| formula | symmetry | system | theory | remark | result |
|---|---|---|---|---|---|
| near-interfacial Al atom occupying one Si site in a stack of SiO2 on the polar planes of 4H-SiC | - | 1.3 Å into the amorphous SiO2 from interface 2, the C face, (000-1), of 4H-SiC against SiO2, at a site bonded to 1 C + 3 O | DFT-r2SCAN | one site in one model; the same calculation in HSE06 missed its lab check | effective U for charge state 0 0.54 eV |
| Ti2AlN | P63/mmc | Ir on Al's site | DFT-r2SCAN | - | Ir Bader charge -3.01 e; μ(Ir) 0 Bohr magnetons; defect relaxation volume -1.8 Å³; minimum Ir-Ti distance 2.82 Å; minimum Ir-Al distance 2.87 Å |
| beta-Ga2O3 | - | defect pair of a hydrogen interstitial defect and a gallium vacancy, on the Ga site with 4 O neighbours at a mean 1.84 Å, net spin 1 μB at charge -1 and 0 μB at charge -2, in a metastable form at charge -1 | DFT-HSE06 | such values missed their lab check | full width at half maximum of the emission band at 0 K for electron capture at charge -1 0.59 eV |
| ordered Hf0.5Zr0.5O2 | Pc | defect pair of lanthanum replacing hafnium and carbon replacing oxygen, polar orthorhombic phase, Hf and Zr in alternate (001) planes, charge 0, spin 1/2, on the O site with 2 Hf and 2 Zr at a mean 2.19 Å, about C1 symmetry, nucleus: O with 2 Hf at 2.02 to 2.23 Å and 1 Zr at 2.14 Å, 2.83 Å from the atom with the most spin | DFT-HSE06 | this charge is never the stable one | isotropic hyperfine interaction with the oxygen-17 nucleus -7.00 MHz; A_dip(¹⁷O) (A∥ = A_iso + 2A_dip) -3.43 MHz; ¹⁷O quadrupole coupling constant 1.81 MHz; η_EFG 0.38; local spin population from Voronoi analysis 0.025 electrons; s-orbital spin population in the atom's PAW sphere 0.001 electrons |